We ran r²SCAN on Mn4CuGaC2 in P-6m2 and found that its Mn 3d orbital occupancy per atom is 5.6, its centre of gravity of the occupied Mn 3d states with respect to the Fermi energy is -2.89 eV, its Cu 3d orbital occupancy per atom is 9.7, its centre of gravity of the occupied Cu 3d states with respect to the Fermi energy is -2.93 eV, its Ga 4s orbital occupancy per atom is 1.2 and its centre of gravity of the occupied Ga 4s states with respect to the Fermi energy is -6.87 eV.

When Li2Ca3N6 in Pmma is calculated with r²SCAN, the N 2p orbital occupancy per atom is 3.9 and the centre of gravity of the occupied N 2p states with respect to the Fermi energy is -5.34 eV.